When CsTcO<sub>4</sub> in #62 is calculated with DFT-r2SCAN, the electrons per atom (filled shells, Cs 5p) is 6.0, the band centre from the valence band top (filled shells, Cs 5p) is -4.95 eV, the electrons per atom (filled shells, Tc 4d) is 4.2, the band centre from the valence band top (filled shells, Tc 4d) is -3.74 eV, the electrons per atom (filled shells, O 2p) is 4.7 and the band centre from the valence band top (filled shells, O 2p) is -1.42 eV. When Li<sub>2</sub>SrCl<sub>4</sub> in #122 is calculated with DFT-r2SCAN, the electrons per atom (filled shells, Cl 3p) is 5.8 and the band centre from the valence band top (filled shells, Cl 3p) is -1.14 eV. We ran DFT-r2SCAN on Pd3Ag2Sn in Cmmm and found that its electrons per atom (filled shells, Pd 4d) is 9.4, its band centre from the Fermi level (filled shells, Pd 4d) is -2.79 eV, its electrons per atom (filled shells, Ag 4d) is 9.8, its band centre from the Fermi level (filled shells, Ag 4d) is -4.61 eV, its electrons per atom (filled shells, Sn 5s) is 1.4 and its band centre from the Fermi level (filled shells, Sn 5s) is -7.95 eV. We ran DFT-r2SCAN on LaCu<sub>2</sub>SnN in #63 and found that its electrons per atom (filled shells, La 5d) is 1.7, its band centre from the Fermi level (filled shells, La 5d) is -2.80 eV, its electrons per atom (filled shells, La 4f) is 0.2, its band centre from the Fermi level (filled shells, La 4f) is -1.90 eV, its electrons per atom (filled shells, Cu 3d) is 9.6 and its band centre from the Fermi level (filled shells, Cu 3d) is -3.13 eV.